Q: What does HSE06 give for UHg₂ in P6/mmm, hexagonal?
A: The E_form is -0.28 eV atom⁻¹.
Experiment gives it a formation enthalpy of -3.9 kcal/mol.

Q: What does vdW-DF-cx give for Ti₃Ni₂Al in P4/mmm, tetragonal (remark: doubtful: it includes the strain energy of another functional's geometry)?
A: The E_form is -0.38 eV atom⁻¹.

Task: estimate the HSE06 result for MgCdBeZnS₄ in I4̄, tetragonal.
Answer: E_form -1.06 eV atom⁻¹

Task: estimate the PBEsol result for RbPrO₂ in R3̄m, rhombohedral.
Answer: E_form -2.65 eV atom⁻¹

Q: What does r2SCAN give for SrGe₅Te₆ in C2/m, monoclinic?
A: The E_form is -0.28 eV atom⁻¹.

Q: What does MS1 give for FrK₂Ag₃Sb₂ in R3̄m, rhombohedral (remark: doubtful: it includes the strain energy of another functional's geometry)?
A: The E_form is -0.38 eV atom⁻¹.

Task: estimate the HSE06 result for TiNbMoCo in Imm2, orthorhombic (remark: doubtful: the cells may be in different spin or electronic states, so their differences needn't come from the stated change).
Answer: E_form 0.13 eV atom⁻¹

Task: estimate the r2SCAN+D3(BJ) result for W₂TiS₂Se₄ in P3m1, trigonal.
Answer: E_form -0.87 eV atom⁻¹